Simulation summary

| Crystal | Space group | Case | Functional | Remark | Isotropic ¹⁷O HFCC [MHz] | Anisotropic ¹⁷O hyperfine coupling constant b (A∥ = a + 2b) [MHz] |
|---|---|---|---|---|---|---|
| monoclinic HfO2 | P21/c | In on Hf's site next to Nb on Hf's site, charge -1, spin 1/2, about C1 symmetry, nucleus: O with 1 Nb at 1.94 Å, 1 Hf at 2.10 Å and 1 In at 2.13 Å, 1.94 Å from the atom with the most spin | r²SCAN on HSE06 geometries | in a test radical the isotropic part was over 25% off the all-electron value | 1.36 | -4.04 |